gas-phase oxidative addition Rh(C2H4)(acac) + NH3 → RhH(C2H4)(acac)(NH2), acac: acetylacetonate | PW6B95-D3(BJ)//ωB97X-D3(BJ) (remark: the same calculation in ωB97M-V missed its lab check on transition metals' reaction enthalpies) | molar reaction enthalpy Δ_rH at T = 298 K: -11.4 kJ mol⁻¹
gas-phase reaction Hf(OiPr)4 + NH3 → Hf(NH2)(OiPr)3 + iPrOH | r²SCAN-D4//PBE0-D3(BJ) (remark: not checked against measurements) | ΔH(298 K) of reaction: 74.8 kJ mol⁻¹
gas-phase reaction Si(CH3)3(N(C(CH3)(NCH(CH3)2))(CH(CH3)2)) → Si(CH3)3(N(C(CH3)(NCHCH3))(CH(CH3)2)) + CH3 | optB88-vdW//PBE0-D3(BJ) (remark: not checked against measurements) | enthalpy change for the reaction at 298 K: 284.5 kJ mol⁻¹
gas-phase ligand exchange between Al(CH3)2Cl and Zn(C2H5)2 to form Al(C2H5)(CH3)2 and Zn(C2H5)Cl | CCSD(T)//ωB97X-D3(BJ) (remark: not checked against measurements) | molar reaction enthalpy Δ_rH at T = 298 K: 16.6 kJ mol⁻¹